| formula | symmetry | case | functional | energy relative to the unstrained cell [meV/atom] | mean in-plane stress, positive in tension [GPa] |
|---|---|---|---|---|---|
| InGaSe2 | P-3m1 | +2.4% biaxial strain in the (0001) plane, other dimensions held | DFT (LDA) | 8.822 | 2.312 |
| BaSrZrTiO₆ | No. 216 | +2% isotropic strain within the (001) plane | rigid-ion Morse (force field) | 9.087 | 5.200 |